Simulation summary

formula, space group, case, method, substitutional energy [eV]
Sn3AuPd12, "P4/mmm, no. 123", "Pt_Pd defect (site 2 of 5), 1/24 substitution", PET-OMat-S (machine-learned potential), 0.12